Computed values

With r2SCAN, we obtain for Ba2SrSc2O6 (No. 139) a hole effective mass m_h* in the (001) plane of 0.94 m₀.